* wurtzite ZnO (P63mc), In on Zn's site next to a vacancy of O, net spin 0 μB at charge +3 and 1 μB at charge +2, in a metastable form at charge +2: HISS (remark: one charge is never the lowest (negative U); the pair isn't bound at some charges; from an extrapolated curve; such values missed their lab check) E<sub>rel</sub> (q = +2, from the q = +3 geometry) 1.40 eV
* ZrCl<sub>4</sub>(ads) on bare monoclinic-phase WO<sub>3</sub>(001), non-dissociative adsorption, θ = 0.92 nm⁻²: r2SCAN+rVV10 shortest bond from adsorbate Cl to surface W 2.77 Å, shortest bond from adsorbate Zr to surface O 2.32 Å, maximum change in Zr–Cl bond length upon adsorption 0.158 Å
* Ga-Zn-O in the amorphous phase (Ga:Zn at. ratio 1:1), Ga atom (bonded to 5 O at 1.81 to 2.03 Å), defect-free, melt-quenched sample 3: r2SCAN (remark: such values missed their lab check; a learned potential made the glass) C_Q (e²qQ/h) of ⁷¹Ga -17.9 MHz, EFG asymmetry parameter η 0.32
* beryllium and titanium co-doped GaN, hexagonal BN-like polymorph with planarity enforced, 12.5% and 12.5% of cation sites respectively, stress-free, Ga<sub>36</sub>Be<sub>6</sub>Ti<sub>6</sub>N<sub>48</sub> SQS supercell, one configuration: r2SCAN+rVV10 ECN(Ga) 3.6, average length of bonds to Ga 1.936 Å, ECN(Ti) 3.9, average length of bonds to Ti 1.940 Å, ECN(Be) 3.1, average length of bonds to Be 1.765 Å
* O_i near the SiO<sub>2</sub>/Si<sub>0.75</sub>Ge<sub>0.25</sub>(001) interface, Si<sub>0.75</sub>Ge<sub>0.25</sub> coherently strained to Si, Si<sub>0.75</sub>Ge<sub>0.25</sub>, 1.7 Å from interface 1, bonding to Si: 3 at charge +2, 2 at charge 0: HISS (remark: one site in one model; a metastable level in HSE06; its rebonding leaves an atom further out short of a bond; the same calculation in HSE06 missed its lab check) E(+2/+1) − E<sub>V</sub>, with E<sub>V</sub> of Si<sub>0.75</sub>Ge<sub>0.25</sub> 0.35 eV
* the reaction AlH3(N(CH3)3)* → AlH3* + N(CH3)3* on Ir(111) precovered with 2.5 Me-amd per nm², 1.61 nm² cell, Me-amd: N,N'-dimethylacetamidinate: rev-vdW-DF2 (remark: this method missed its lab check on clean surfaces' barriers; the barrier may be too high, as the path starts above the reactants' lowest state; the clean surface's cell may differ in width; the clean surface's value is doubtful) E<sub>TS</sub>(covered) − E<sub>TS</sub>(clean), both relative to the gas phase 0.72 eV
* β-silicon nitride, Al<sub>Si</sub>-C<sub>Si</sub>, spin state with total moment 1 μB for defect charge -2 and 0 μB for defect charge -3: HISS (remark: the pair isn't bound at some charges; such values missed their lab check) full width at half maximum of the emission band at 0 K for hole capture at charge -3 0.88 eV
* α-quartz SiO<sub>2</sub>(0001) surface with a coverage of 9.7 F per nm², etch step (*O)2SiF2 + Cl(g) → (*O)SiClF2 + *O• (Cl• breaking the Si-O back bond, from the Si side), surface unit cell of 1.44 nm²: r2SCAN+rVV10 Bader charge of the reacting O atom at the transition state -1.05 e, Bader charge of the reacting Si atom at the transition state 3.33 e, Bader charge of the reacting Cl atom at the transition state -0.69 e
* P42/nmc Hf<sub>0.5</sub>Zr<sub>0.5</sub>O<sub>2</sub> containing 6.25 cation% La, 6.25 cation% Gd and compensating vacancies on 3.12% of O sites, stress-free, Hf<sub>14</sub>Zr<sub>14</sub>La<sub>2</sub>Gd<sub>2</sub>O<sub>62</sub> SQS supercell, one configuration: r2SCAN (remark: the same calculation in r2SCAN+rVV10 missed its lab check; the tetragonal cell has distorted in this method) total energy difference with respect to the polar Pca2_1 polymorph -14.7 meV per formula unit
* ordered Hf<sub>0.5</sub>Zr<sub>0.5</sub>O<sub>2</sub> (Pc), H<sub>i</sub>-H<sub>i</sub>, polar orthorhombic phase, Hf and Zr in alternate (001) planes, charge -2, C1 symmetry, local vibrational mode: the highest of 6: r2SCAN change in harmonic vibrational wavenumber upon substituting deuterium for both hydrogen atoms in the defect -477.5 1/cm, harmonic frequency ratio r = ω(H,H)/ω(D,D) for the doubly deuterated defect 1.400
* TiN(111)/o-Hf<sub>0.5</sub>Zr<sub>0.5</sub>O<sub>2</sub>/TiN(111) capacitor, O atom (bonded to 2 Hf at 2.06 to 2.11 Å and 1 Zr at 2.07 Å; 2.4 Å from the defect's centre; 3.6 Å into the orthorhombic Hf0.5Zr0.5O2 from the electrode's outer plane that the polarization points away from) at F on O's site (1.4 Å outside the electrode's outer plane that the polarization points away from) in a stack: r2SCAN (remark: one small model of the interface; atoms move off their sites; the stack's own moments are left out) Bader partial charge q of oxygen (ground state) -1.32 e, number of electrons gained by the core-ionized atom in bands within ~1 eV of E<sub>F</sub> 0.00
* monoclinic zirconia (P2<sub>1</sub>/c), Ru<sub>Zr</sub>, charge -3, spin 1/2, about C1 symmetry, nucleus: O with 1 Ru at 1.98 Å and 2 Zr at 1.98 to 2.08 Å, 1.98 Å from the atom with the most spin: r2SCAN on HSE06 geometries (remark: this charge is never the stable one; in a test radical the isotropic part was over 25% off the all-electron value) isotropic ¹⁷O hyperfine constant A<sub>iso</sub> -6.34 MHz, anisotropic ¹⁷O hyperfine coupling constant b (A∥ = a + 2b) -10.2 MHz
* Cu on Ga's site near the interface of amorphous Al2O3 on amorphous InGaZnO4, 0.5 Å into the amorphous InGaZnO4 from interface 2, at a site bonded to 5 O: r2SCAN (remark: one site in one model) effective correlation energy U for defect charge q = -1 1.19 eV
* pristine GaAs(110) after adsorption of 8.9 HCl/nm², removal of one surface atom as GaCl3(g), surface unit cell of 1.35 nm²: RPBE//r2SCAN+rVV10 (remark: not checked against measurements; a rebuilt layer, which a real surface needn't reach; an upper bound) removal energy at the easiest site found, with any ligands taken from the surface -0.07 eV
* SiH<sub>4</sub>/NbSi<sub>2</sub>(10-12) (Si termination, CH<sub>3</sub>O precoverage 7.8 nm⁻²), 1.53 nm² surface supercell: optB88-vdW//rev-vdW-DF2 (remark: the same calculation in rev-vdW-DF2 missed its lab check on clean surfaces; the surface itself rearranges; an adsorbed state may be short-lived; it may split as it lands; it binds differently on the clean surface) adsorption energy difference from the bare surface (positive if weaker) 0.43 eV
* parallel bilayer of PtS<sub>2</sub> sliding from AbC AbC to AbC BcA stacking, stacking written from the bottom layer up, anion sites capitalized: optB86b-vdW (remark: not checked against measurements; this method probably binds layers somewhat too strongly) interlayer binding energy in AbC AbC stacking 25.23 meV/Å², ΔE<sub>slide</sub> out of AbC AbC stacking 52.25 meV per unit cell, area-normalised sliding barrier from the AbC AbC stacking 4.804 meV/Å², sliding barrier out of AbC BcA stacking 7.98 meV per unit cell
* niobium nitride Nb<sub>4</sub>N<sub>3</sub> (I4/mmm), Ge<sub>Nb</sub>, lowest-energy inequivalent site: RPBE on r2SCAN geometries (remark: not checked against measurements) dissolution energy of Ge with elemental bulk Ge and Nb as reference states 2.75 eV
* alpha-Al2O3 (R-3c), Y on Al's site next to a vacancy of Al, charge 0, spin 1/2, about C1 symmetry, nucleus: O with 4 Al at 1.84 to 2.01 Å, 2.51 Å from the atom with the most spin: r2SCAN on HSE06 geometries (remark: a lower, rearranged state exists) electric quadrupole interaction constant eQV_zz/h of O-17 0.83 MHz, N↑ − N↓ in the atom's Voronoi cell 0.104 electrons
* the reaction Rh(hfac)(CO)2* → Rh(hfac)(CO)* + CO* on Rh(111) precovered with 7.6 O per nm², 1.57 nm² cell, hfac: hexafluoroacetylacetonate: harmonic transition-state theory on optB88-vdW//rev-vdW-DF2 (remark: the same calculation in rev-vdW-DF2 missed its lab check on clean surfaces' barriers; the layer rearranges into a higher form than its reference, and a lower one may exist; the layer has a lower arrangement that the search missed; the search may have missed a lower arrangement of the layer; may be too fast, as any rise to the separated fragments isn't counted) base-10 logarithm of the forward reaction rate constant in s⁻¹ at 200 °C 7.4, base-10 logarithm of the forward reaction rate constant in s⁻¹ at 300 °C 8.4, base-10 logarithm of the forward reaction rate constant in s⁻¹ at 400 °C 9.2
* gas-phase dissociative electron attachment e⁻ + P(NEtMe)2(OH) → P(NEtMe)(OH)⁻ + NEtMe: ωB97M-V//ωB97X-D3(BJ) (remark: not checked against measurements) reaction threshold energy from thermochemistry at 0 K 2.51 eV
* C substituting for Si at the coincidence interface of tetragonal WSi2(110) with Si-terminated 3C-SiC(111), one solute atom per 0.71 nm², matched at 4:9 surface cells, rotated by 0.2°, SiC strained by -1.7% and -2.5%: RPBE (remark: the same calculation in r2SCAN missed its lab check; an idealized interface, with no sites tried inside the SiC; a lower, rearranged form isn't counted; includes a transfer of charge that parted faces wouldn't have) free-surface minus interface segregation energy per solute atom (Rice-Wang, negative = embrittling), with the solute on the SiC fracture surface -0.87 eV
* Zn atom inserted into amorphous Zr<sub>2</sub>Al<sub>2</sub>O<sub>7</sub>, q = +1, midgap Fermi level, mean over the most stable site in each supercell: DD-PBE0 on r2SCAN geometries (remark: not checked against measurements; a learned potential made the glass; charge or spin leaves the guest in some cells) E<sub>sol</sub> (ref. free Zn atom) -0.09 eV
* wurtzite cadmium selenide (P6<sub>3</sub>mc), Nb<sub>Cd</sub>: r2SCAN+rVV10 with HSE06 band edges (remark: spin-orbit coupling matters here, and is left out; less sure for a partly filled d or f shell; a charge may not be stable; an unsure finite-size correction) (3+/2+) level relative to the valence band maximum 0.29 eV, (3+/2+) level's depth below the conduction band minimum 1.29 eV
* clean Mo(110), O atom (bonded to H and P; one of 2 alike) of intact adsorbed BuPO3H2, areal coverage of 0.65 per square nanometer: PBEsol ΔSCF on r2SCAN+rVV10 geometries (remark: not checked against measurements) core-level O 1s binding-energy shift (relative to O bonded to H and P in gaseous BuPO3H2, after adding the adsorbate-free surface's work function) -1.52 eV